Calculated properties

Formula & Functional & Remark & Result \\
\hline
amorphous Zr72Ta21Lu7 oxide & r2SCAN+rVV10 & a learned potential made the glass; this method failed its lab check; its conductivities tend to be low & k_AF (T = 100 K) 0.440 W/m-K; k_AF (T = 150 K) 0.622 W/m-K; k_AF (T = 200 K) 0.755 W/m-K; k_AF (T = 250 K) 0.849 W/m-K; k_AF (T = 400 K) 0.999 W/m-K; k_AF (T = 500 K) 1.05 W/m-K \\
glassy Zn–Sn–In–O (24.8 at.% Zn, 11.1 at.% Sn, 6.8 at.% In and 57.3 at.% O) & r2SCAN+rVV10 & a learned potential made the glass; this method failed its lab check; its conductivities tend to be low & k_AF (T = 100 K) 0.456 W/m-K; k_AF (T = 150 K) 0.590 W/m-K; k_AF (T = 200 K) 0.681 W/m-K; k_AF (T = 250 K) 0.744 W/m-K; k_AF (T = 400 K) 0.837 W/m-K; k_AF (T = 500 K) 0.865 W/m-K \\
glassy Ta–W–Ge–O (15.9 at.% Ta, 7.1 at.% W, 5.4 at.% Ge and 71.7 at.% O) & r2SCAN+rVV10 & a learned potential made the glass; this method failed its lab check; its conductivities tend to be low & k_AF (T = 600 K) 0.678 W/m-K \\
glassy Sn–Mg–O (25.9 at.% Sn, 11.1 at.% Mg and 63 at.% O) & r2SCAN+rVV10 & a learned potential made the glass; this method failed its lab check; its conductivities tend to be low & k_AF (T = 600 K) 0.987 W/m-K \\